First-principles data

[r2SCAN on r2SCAN+rVV10 geometries] amorphous LaAlO3, reaction Al-O + CH3OH → Al-OCH3 + H-O of one molecule with one Al-O bond, at one 1.81 Å bond picked as typical, with the attacked Al bonded to 4 O, and the leaving O to 2 Al and 2 La at angles of 94°, 97° and 158° to the bond (remark: barely checked against measurements; a learned potential made the glass; other bonds change too; probably about 0.2 eV too low, to judge by coupled cluster on molecules; the search is unsure in glasses with a metal; includes the molecule's move from another atom, where it may react more easily; the attacked bond doesn't fully break): ΔE‡ relative to the molecule's lowest minimum beside the bond = 1.07 eV
[r2SCAN+rVV10] α-quartz SiO2(0001) with 9.7 F per nm², etch step (*O)SiF3 + CH3F(g) → *OCH3 + SiF4(g) (CH3F breaking the last Si-O back bond; once the site has reacted with 1 HF), 1.44 nm² cell (remark: this method missed its lab check on barriers; a barrierless path may exist; a higher saddle may lie on the way; other bonds change too; the saddle covers only a later part of the step): E(TS) − E(adsorbed reactants) = 3.09 eV, transition-state energy relative to the separated reactants = 2.81 eV, overall reaction barrier, taken as the greatest climb from any state to a later one on the energy profile including desorption = 3.09 eV
[rev-vdW-DF2//r2SCAN+rVV10] bare tetragonal W2N(001), of the β-Mo2N type, etch step HF(g) → F (on 1 W) + H (on 1 N) (HF splitting its H-F bond, starting over W and N), 1.46 nm² cell (remark: not checked against measurements; its electronic state is in doubt; the surface is metastable, as it has a lower form): forward activation barrier starting from the adsorbed reactant = 0.22 eV, transition-state energy relative to the separated reactants = -0.24 eV, transition-state energy relative to the final state, E_TS − E_FS = 1.31 eV
[HSE06-D3(BJ)//r2SCAN+rVV10 with a ωB97M-V cluster correction] β-Si3N4(0001) with 6.0 × 10¹⁴ Cl/cm² and 6.0 × 10¹⁴ NH/cm², etch step (*N)2SiCl2 + HF(g) → (*N)SiCl2F + *NH (HF breaking the Si-N back bond; once the site has reacted with 1 HCl; the site also has a dative bond to *NH2), 1.50 nm² surface cell (remark: r2SCAN+rVV10 missed its lab check on barriers; a barrierless path may exist; includes the relief of any strain from the step before): E(TS) − E(adsorbed reactants) = 0.49 eV, transition-state energy relative to the separated reactants = 0.64 eV, overall energy barrier (largest rise from any state to a later one) = 0.64 eV
[RPBE//r2SCAN+rVV10] clean (111) surface of Pt, reaction Me* + H* → CH4 (ligand's removal by adsorbed hydrogen; following CH4 → Me* + H*), 1.07 nm² surface cell (remark: not checked against measurements; its electronic state is in doubt): activation energy = 0.78 eV, reverse barrier height with respect to the products in their adsorbed state = 0.97 eV
[RPBE//r2SCAN+rVV10] δ-ZnCl2(100) surface, ligand transfer Cl* + Zn(C2H5)2 → C2H5* + ZnCl(C2H5), which hands C2H5 to a top Zn atom (originally bonded to 4 Cl), 1.82 nm² surface cell (remark: r2SCAN+rVV10 missed its lab check on barriers; a lower path may exist; the saddle may be that of another motion): forward activation barrier starting from the adsorbed reactant = 0.73 eV, transition-state energy relative to the separated reactants = 1.21 eV, backward barrier from an intermediate = 0.11 eV, effective barrier including desorption, defined as the largest rise from any state to a later state = 1.21 eV
[r2SCAN+rVV10] otherwise clean Si(111)-2×2 with adatoms, reaction Br* + H* → HBr(g) (recombinative desorption) at an adatom and the nearest rest atom (Ge-Br and Ge-H), 1.54 nm² cell (remark: this method missed its lab check on barriers; no saddle was found): activation energy = 1.82 eV
[r2SCAN+rVV10] Si(100)-(2×1), with one Br on each dimer atom, etch step (*Si)2SiBr2 + HBr(g) → (*Si)SiBr3 + *SiH (HBr breaking the Si-Si back bond; once the site has reacted with 1 Br2), 1.18 nm² cell (remark: this method missed its lab check on barriers; a higher saddle may lie on the way; a lower path may exist; includes the strain of a crowded layer; one ligand starts as a bridge to another atom; other bonds change too; the saddle covers only a later part of the step): forward activation barrier starting from the adsorbed reactant = 2.46 eV, transition-state energy relative to the separated reactants = 2.25 eV, overall barrier (largest rise from any state to a later one) = 2.46 eV
[ωB97M-V//r2SCAN+rVV10] six-coordinate site of α-AlF3(01-12), ligand transfer F* + AlCl(CH3)2 → CH3* + AlFCl(CH3), which hands CH3 to a top Al atom (originally bonded to 6 F; already with 2 CH3 in place of as many F), 1.92 nm² surface cell (remark: r2SCAN+rVV10 missed its lab check on barriers; a higher saddle may lie on the way; a lower path may exist; other bonds change too; the barrier may be largely the molecule's release from another site): forward activation barrier starting from the adsorbed reactant = 1.11 eV, transition-state energy relative to the separated reactants = -0.96 eV, backward barrier from an intermediate = 0.79 eV, effective barrier including desorption, defined as the largest rise from any state to a later state = 2.70 eV
[ωB97M-V//r2SCAN+rVV10] amorphous AlOF (a-AlOF), ligand transfer F* + AlCl3 → Cl* + AlFCl2, which hands Cl to a top Al atom (originally bonded to 4 F and 2 O), 1.39 nm² surface cell (remark: r2SCAN+rVV10 missed its lab check on barriers; a higher saddle may lie on the way; one site of one small amorphous model; the saddle covers only part of the step; the saddle may be that of another motion; the starting site has a lower form): forward activation barrier starting from the adsorbed reactant = 1.19 eV, transition-state energy relative to the separated reactants = -0.59 eV, energy barrier of the back reaction from the adsorbed products = 1.07 eV
[RPBE//r2SCAN+rVV10] AlN(000-1)-(2×2)-Al_ad, clean surface, reaction Al(CH3)3(g) → Al(CH3)2* + CH3* (dissociative adsorption; Al(CH3)2 goes to the N rest atom and CH3 to the Al adatom) at an adatom and the nearest rest atom (bare Al and bare N), 1.00 nm² surface cell (remark: r2SCAN+rVV10 missed its lab check on barriers): surface reaction barrier from the adsorbed reactant, E_act = 0.10 eV, transition-state energy relative to the separated reactants = -1.97 eV
[RPBE//r2SCAN+rVV10] Ge(111):H (1 H per top Ge), etch step (*Ge)3Ge• + BCl3(g) → (*Ge)3GeCl + BCl2(g) (the dangling bond taking Cl from BCl3), 1.25 nm² surface cell (remark: r2SCAN+rVV10 missed its lab check on barriers; a lower path may exist; a state is metallic, and so sensitive to the k-mesh; no saddle was found; semilocal DFT tends to lower or remove radicals' barriers): E(TS) − E(adsorbed reactants) = 1.29 eV, overall reaction barrier, taken as the greatest climb from any state to a later one on the energy profile including desorption = 1.52 eV
[RPBE//r2SCAN+rVV10] β-ZrF4(100) decorated with a single ZrF4 unit, ligand transfer F* + TiCl4 → Cl* + TiFCl3, which hands Cl to the added Zr atom (originally bonded to 6 F; already with 1 Cl in place of as many F), 1.54 nm² surface cell (remark: r2SCAN+rVV10 missed its lab check on barriers; a higher saddle may lie on the way; a lower path may exist; the saddle may be that of another motion): ΔE‡ relative to the initial state = 0.38 eV, transition-state energy relative to the separated reactants = 1.11 eV, energy barrier of the back reaction from the adsorbed products = 0.57 eV, effective barrier including desorption, defined as the largest rise from any state to a later state = 1.11 eV
[RPBE//r2SCAN+rVV10] bare C-type (bixbyite) Y2O3(111), etch step *Y + *OH + HBr(g) → *Y-Br + H2O(g) (HBr turning OH into H2O; once the site has reacted with 1 HBr), 1.94 nm² surface cell (remark: not checked against measurements): E(TS) − E(adsorbed reactants) = 0.63 eV, transition-state energy relative to the separated reactants = 0.62 eV, energy barrier for the back reaction from the adsorbed product complex = 0.98 eV, overall reaction barrier, taken as the greatest climb from any state to a later one on the energy profile including desorption = 0.63 eV
[ωB97M-V//r2SCAN+rVV10] hydroxylated bixbyite In2O3(111) with 3.4 bridging OH/nm², reaction OH* + tBuOH → OtBu* + H2O (surface group's replacement), 1.78 nm² surface cell (remark: not checked against measurements; the barrier may be largely the molecule's release from another site; the product isn't quite the equation's): surface reaction barrier from the adsorbed reactant, E_act = 0.37 eV, transition-state energy relative to the separated reactants = -0.96 eV, reverse barrier height with respect to the products in their adsorbed state = 0.01 eV, energetic span of the reaction path, desorption included (largest rise from any state to a later one) = 0.95 eV
[rev-vdW-DF2//r2SCAN+rVV10] clean (0001) surface of Re, reaction N2H4 → NHNH2* + H* (dissociative adsorption), 1.05 nm² surface cell (remark: r2SCAN+rVV10 missed its lab check on barriers): surface reaction barrier from the adsorbed reactant, E_act = 0.82 eV, transition-state energy relative to the separated reactants = -0.73 eV, reverse barrier height E_b,rev = 1.87 eV
[HSE06-D3(BJ)//r2SCAN+rVV10 with a ωB97M-V cluster correction] diamond(111) with one H on each top C atom, etch step (*C)3CH + H2O(g) → (*C)2CH(OH) + *CH (H2O breaking the C-C back bond), 0.88 nm² surface cell (remark: r2SCAN+rVV10 missed its lab check on barriers): E(TS) − E(adsorbed reactants) = 6.74 eV, transition-state energy relative to the separated reactants = 6.64 eV, back-reaction barrier = 1.21 eV, overall energy barrier (largest rise from any state to a later one) = 6.74 eV
[r2SCAN+rVV10] (10-10) surface of LaCl3, ligand transfer Cl* + Hhfac → hfac* + HCl, which hands hfac to a top La atom (originally bonded to 8 Cl), 1.96 nm² surface cell (remark: this method missed its lab check on barriers): forward activation barrier starting from the adsorbed reactant = 0.62 eV, transition-state energy relative to the separated reactants = -0.35 eV, energy barrier of the back reaction from the adsorbed products = 0.08 eV, effective barrier including desorption, defined as the largest rise from any state to a later state = 0.78 eV
[HSE06-D3(BJ)//r2SCAN+rVV10] clean (11-20)-oriented InN surface, reaction N2H4(g) → NH2* + NH2* (dissociative adsorption; NH2 goes to the N atom and NH2 to the In atom) at two bonded surface atoms (bare In and bare N), 1.40 nm² surface cell (remark: r2SCAN+rVV10 missed its lab check on barriers; a higher saddle may lie on the way): surface reaction barrier from the adsorbed reactant, E_act = 3.77 eV, transition-state energy relative to the separated reactants = 1.78 eV, reverse barrier height E_b,rev = 3.35 eV
[RPBE//r2SCAN+rVV10] hydroxylated m-HfO2(-111) surface with 2.3 nm⁻² terminal and 2.3 nm⁻² bridging OH, reaction O-H* + O-SiH3* → (O)2SiH2* + H2 (later ligand exchange; following O-H* + SiH3(NiPr2) → O-SiH3* + HNiPr2; the grafted Si is bonded to two O of the surface), 1.31 nm² supercell (remark: r2SCAN+rVV10 missed its lab check on barriers; a higher saddle may lie on the way; the saddle covers only a later part of the step): activation energy = 0.06 eV
[RPBE//r2SCAN+rVV10] unpassivated, adsorbate-free Ge(001) surface, 2×1, reaction AsH3(g) → AsH2* + H* (dissociative adsorption; AsH2 goes to the Ge atom and H to the P atom) at the two atoms of one dimer (bare Ge and bare P), 2.56 nm² surface cell (remark: r2SCAN+rVV10 missed its lab check on barriers; the adsorbed state is at another site): surface reaction barrier from the adsorbed reactant, E_act = 0.83 eV
[ωB97M-V//r2SCAN+rVV10] otherwise clean InAs(110), reaction AsH2* → AsH* + H* (decomposition of an adsorbed fragment; the group's H moves to a surface As atom that is three or more bonds from its site) at two bonded surface atoms (In-AsH2 and As-H), 1.57 nm² cell (remark: r2SCAN+rVV10 missed its lab check on barriers; a higher saddle may lie on the way; the surface rearranged as it relaxed): activation energy = 1.71 eV, reverse barrier height E_b,rev = 0.63 eV
[rev-vdW-DF2//r2SCAN+rVV10] bare α-Al2O3(0001), reaction SiH2Cl2 → SiH2Cl* + Cl* (dissociative adsorption), 1.37 nm² supercell (remark: r2SCAN+rVV10 missed its lab check on barriers): E(TS) − E(adsorbed reactants) = 0.16 eV, transition-state energy relative to the separated reactants = -0.71 eV, energy barrier in the reverse direction = 1.09 eV
[r2SCAN+rVV10] clean (110) surface of Ta, reaction WCl4* → WCl3* + Cl* (further dissociation; following WCl5 → WCl4* + Cl*; the grafted W is bonded to four Ta of the surface), 1.23 nm² surface cell (remark: not checked against measurements; the starting surface has a lower form): activation energy = 0.01 eV